Calculated properties

4H-silicon carbide, C-site F, 4H polytype, hexagonal (h) C site, charge +3, no free-carrier scattering, 1e20 defects/cm³ / r2SCAN + T-matrix and Boltzmann transport (remark: this method missed its lab check on dopants that give free carriers; rough, as a distortion around the defect is nearly unstable) / mode-averaged phonon scattering rate at 2 THz due solely to defect-induced mass disorder: 0.0044 ns⁻¹ / mode-averaged phonon scattering rate at 3 THz due solely to defect-induced mass disorder: 0.023 ns⁻¹ / mode-averaged phonon scattering rate at 4 THz due solely to defect-induced mass disorder: 0.075 ns⁻¹ / mode-averaged phonon scattering rate at 6 THz due solely to defect-induced mass disorder: 0.44 ns⁻¹ / mode-averaged phonon scattering rate at 8 THz due solely to defect-induced mass disorder: 2.4 ns⁻¹ / mode-averaged phonon scattering rate at 12 THz due solely to defect-induced mass disorder: 2.5 ns⁻¹